Formula & Symmetry & System & Functional & Result \\
\hline
orthorhombic Sc6Ru4Ir & Imm2, No. 44 & - & MACE-MPA-0 (machine-learned potential) & volume per atom 18 Å³ per atom \\
monoclinic TaNb3As2P2 & C2, No. 5 & neutral As monovacancy (V_{As}) (site 2 of 2), periodic cell with 32 atoms & r2SCAN+SOC & N(E) within ~0.4 eV of EF 0.346 states/eV per atom \\